[DFT (PBEsol)] tetragonal Al2 Ga1 P3 [No. 119] (remark: without LO-TO splitting): highest phonon wavenumber at q = 0 (without LO–TO splitting) = 448 cm-1